compound  symmetry  case  theory  remark  result
AlB3P4  Cm  +1.6% biaxial strain in the (010) plane, other dimensions held  r²SCAN  -  mean distance to the nearest neighbour 2.036 Å; shortest distance from P to its first shell of neighbours 1.961 Å; longest distance from P to its first shell of neighbours 2.329 Å
KLa2NbO6  C2/m  -1.5% biaxial strain in the (010) plane  r²SCAN  without LO-TO splitting  highest zone-center phonon frequency 809 cm⁻¹
Ag2InSnSb2  Cm  -  r²SCAN-L  -  volume 24 Å³ per atom
In5As2Sb3  Imm2  -  HSE  -  volume 32 Å³ per atom
Ca3AlN  Pm-3m  on the lattice of Ca3GaN  r²SCAN  -  mean distance to the nearest neighbour 2.626 Å; mean distance from the Al site to its 12 nearest neighbours 3.430 Å
TiCu2  P4/nmm  -  HSE  -  density of states within about 0.2 eV of the Fermi level 0.439 states/eV per atom
In2Ga2AlSb5  R3m  -  r²SCAN+D3(BJ)+SOC  -  volume 31 Å³ per atom
Lu2RuNi3  R-3m  -3.6% biaxial strain in the (10-10) plane  r²SCAN  -  volume 14 Å³ per atom
Zn2SSe  I-42d  -  r²SCANh  -  volume 21 Å³ per atom
Mg2Hg2Se3Te  P3m1  -  r²SCAN+D4  -  volume 29 Å³ per atom
Hf2Nb4CN5  P3m1  -  r²SCAN  -  formation energy -1.3 eV per atom
Sn4S5  I4/m  -  vdW-DF3-opt2  -  computed band gap 0.0 eV
ordered Zr0.5Ti0.5Si2  C2/m  -  r²SCAN  -  density of states within about 0.2 eV of the Fermi level 0.555 states/eV per atom; Drude plasma energy (mean over directions) 5.494 eV; resistivity times mean free path, ρλ (mean over directions) 11.18 10⁻¹⁶ Ω m²
ScHfZnIn  P4mm  -  GGA-PBEsol  -  bulk modulus 95 GPa
Na2BaSrSb2  P-4m2  -  r²SCAN+D3(BJ)  -  volume 38 Å³ per atom
Ca3GaN  Pm-3m  -  rev-vdW-DF2  -  lowest optical phonon at the zone centre (negative if imaginary) 102.1 cm⁻¹